Computed values

reaction Ir(MeCp)(chd)* → Ir(cyclo[C(CH2)CHCHCHCH])(chd)* + H* on Ir(211) precovered with 7.7 NH per nm², 1.82 nm² cell, chd: 1,3-cyclohexadiene by optB88-vdW//rev-vdW-DF2 (remark: the same calculation in rev-vdW-DF2 missed its lab check on clean surfaces' barriers; an adsorbate's ring lies on the surface, and has nearly left its metal) => activation energy from the adsorbed reactant 1.06 eV
Rh(CF3C(O)CC(CF3)O)(CO)2* → Rh(CO)2* + CF3C(O)CC(CF3)O* on Rh(111) by r²SCAN+rVV10//rev-vdW-DF2 (remark: the same calculation in rev-vdW-DF2 missed its lab check; the saddle has no imaginary mode on a rigid slab; the barrier may be far too high, as the path may not begin at the reactant's lowest pose; the slab's lower magnetic state isn't used) => activation energy from the adsorbed reactant 0.38 eV
reaction Mo((CH3)3CN)2(N(CH3)2)2* → Mo(CH3C(CH2)(CH3)N)((CH3)3CN)(N(CH3)2)2* + H* on Mo(321) precovered with 3.0 N(CH3)2 per nm², simulation cell of 1.67 nm² in the surface plane by rev-vdW-DF2 (remark: this method missed its lab check on clean surfaces' barriers; the program warned about an electronic state; an adsorbed state may be short-lived) => activation energy from the adsorbed reactant 0.53 eV